Q: What does SevenNet-l3i5 (machine-learned potential) give for Na3CoO3 (space group I-43m, #217) (-2.25% [001] uniaxial strain)?
A: The energy relative to the unstrained cell is 1.298 meV/atom and the uniaxial stress, positive in tension is -1.194 GPa.

Task: estimate the DFT (PBEsol) result for Ba2HfZrO6 (space group P4/mmm, #123) (+0.75% [001] uniaxial strain).
Answer: energy relative to the unstrained cell 0.682 meV/atom and uniaxial stress, positive in tension 2.168 GPa

Q: What does MACE-MPA-0 (machine-learned potential) give for EuMg2Bi2 (space group P-3m1, #164) ((0001) in-plane biaxial strain of +1.6%)?
A: The energy relative to the unstrained cell is 3.305 meV/atom and the mean in-plane stress, positive in tension is 1.021 GPa.

Task: estimate the DFT (PBEsol) result for Ba2AgSb (space group Fm-3m) (+3% biaxial strain in the (001) plane) (remark: doubtful).
Answer: energy relative to the unstrained cell 12.59 meV/atom

Task: estimate the PBE+D3(BJ) result for kesterite CZTSe ((001) in-plane biaxial strain of +1.2%).
Answer: energy relative to the unstrained cell 1.371 meV/atom and mean in-plane stress, positive in tension 0.782 GPa

Task: estimate the PET-OMat-S (machine-learned potential) result for InGaAl2N4 (space group P-42m, #111) (+1.6% strain along the [001] axis, no transverse cell relaxation).
Answer: energy relative to the unstrained cell 2.341 meV/atom and uniaxial stress, positive in tension 3.829 GPa

Q: What does optB86b-vdW give for In4Sb3I3 (space group P2/m, #10) ((001) in-plane biaxial strain of -2.25%) (remark: doubtful: it includes the strain energy of another functional's geometry)?
A: The energy relative to the unstrained cell is 8.793 meV/atom.

Q: What does DFT (PBE) give for InGaTe2 (space group I4/mcm, #140) ((001) biaxial strain, ε∥ = +3.6%, ε⊥ = 0)?
A: The energy relative to the unstrained cell is 10.17 meV/atom and the mean in-plane stress, positive in tension is 1.309 GPa.

Task: estimate the PET-OMat-S (machine-learned potential) result for VNbO4 (space group Cmmm, #65) ((001) in-plane biaxial strain of +1.6%).
Answer: energy relative to the unstrained cell 5.143 meV/atom and mean in-plane stress, positive in tension 4.349 GPa

Q: What does PET-OMat-S (machine-learned potential) give for TaW (space group Cmmm) (+2.4% biaxial strain in the (001) plane)?
A: The energy relative to the unstrained cell is 17.20 meV/atom and the mean in-plane stress, positive in tension is 6.710 GPa.

Q: What does DFT-LDA give for Ca2AlTaO6 (space group I4/m, #87) (-2% [100] uniaxial strain)?
A: The energy relative to the unstrained cell is 3.835 meV/atom and the uniaxial stress, positive in tension is -5.481 GPa.

Q: What does MACE-MPA-0+D3(BJ) (machine-learned potential) give for Pb2ZrTiO6 (PZT 50/50) (space group Pmm2, #25) (+4.5% [001]/[100] shear strain)?
A: The energy relative to the unstrained cell is 1.643 meV/atom and the shear stress is 1.546 GPa.

Task: estimate the PBE+D3(BJ) result for PbSi4C7 (space group P-6, #174) (-0.75% [1-100] uniaxial strain).
Answer: energy relative to the unstrained cell 1.133 meV/atom and uniaxial stress, positive in tension -3.533 GPa

Q: What does GFN1-xTB (tight binding) give for laitakarite (Bi4Se3) ((0001) in-plane biaxial strain of -0.8%)?
A: The energy relative to the unstrained cell is 0.776 meV/atom and the mean in-plane stress, positive in tension is -0.564 GPa.

Q: What does PET-OMAD-S (machine-learned potential) give for Ag3Pt (space group Pm-3m, #221) ((001) in-plane biaxial strain of +2.25%)?
A: The energy relative to the unstrained cell is 5.086 meV/atom and the mean in-plane stress, positive in tension is 2.337 GPa.

Q: What does PET-OMat-S (machine-learned potential) give for a 2D slab of TaMoSe4 (uniaxial ΔL/L0 = +2% along the in-plane direction orthogonal to a shortest lattice vector)?
A: The energy relative to the unstrained cell is 2.363 meV/atom and the uniaxial stress, positive in tension is 1.161 N/m.